{"formula": "MgAgCl4", "sg": "#14", "xc": "HSE06", "sizes of the largest moments within atomic spheres (Ag) [μB]": 0.41, "sizes of the largest moments within atomic spheres (Cl) [μB]": 0.13}
{"formula": "Pt4Pd5Ge4", "sg": "#87", "xc": "r2SCAN", "mean Bader basin volume (Pd) [Å³]": 16.1, "mean Bader basin volume (Pt) [Å³]": 17.3, "mean Bader basin volume (Ge) [Å³]": 12.3}
{"formula": "ScInO3", "sg": "P63/mmc", "xc": "HSE06", "calculated least direct gap [eV]": 3.93, "calculated band gap with spin-orbit coupling [eV]": 3.93}
{"formula": "V2TaTe6", "sg": "#12", "xc": "r²SCAN+rVV10", "mean Bader basin volume (Ta) [Å³]": 15.6, "mean Bader basin volume (V) [Å³]": 11.6, "mean Bader basin volume (Te) [Å³]": 34.8}
{"formula": "Sn3Zn4Ba", "sg": "#123", "xc": "r2SCAN", "width of hyperbolic range [eV]": 0.00, "mean interband ε2 from 800 to 2500 nm": 37}
{"formula": "Al2AgTe3Br", "sg": "#8", "xc": "HSE06", "calculated least direct gap [eV]": 2.14, "calculated band gap with spin-orbit coupling [eV]": 2.04, "calculated least direct gap with spin-orbit coupling [eV]": 2.04}
{"formula": "GaTiRu2", "sg": "#123", "xc": "r2SCAN", "formation energy [eV per atom]": -0.67}
{"formula": "Zn2TaTi3", "sg": "#47", "xc": "r2SCAN", "plasma frequency [eV]": 3.65, "rms Fermi velocity [×10⁵ m/s]": 3.41, "resistivity times mean free path [×10⁻¹⁶ Ω m²]": 13.5, "lowest plasma frequency [eV]": 2.07, "highest plasma frequency [eV]": 4.47, "resistivity times mean free path along best axis [×10⁻¹⁶ Ω m²]": 9.25}
{"formula": "C4H6N4", "sg": "#15", "xc": "r²SCAN + SOC", "valence spin splitting [meV]": 0.00, "valence spin splitting coefficient α [eV Å]": 0.00, "conduction spin splitting [meV]": 0.00, "conduction spin splitting coefficient α [eV Å]": 0.00}
{"formula": "Co3BO7P", "sg": "#8", "xc": "r²SCAN+U", "elastic constant (C44) [GPa]": 34.5, "elastic constant (C55) [GPa]": 55.5, "elastic constant (C66) [GPa]": 40.6, "elastic constant (C15) [GPa]": 6.9, "elastic constant (C25) [GPa]": -0.1, "elastic constant (C35) [GPa]": -3.8}
{"formula": "Ac3PrRb4O8", "sg": "#166", "xc": "r2SCAN", "formation energy [eV per atom]": -2.74}
{"formula": "FeLa2SbO7", "sg": "#74", "xc": "r²SCAN+U", "electron mass (along c) [m_e]": 1.8, "electron mass (along a) [m_e]": 2.1, "electron mass (along b) [m_e]": 2.4}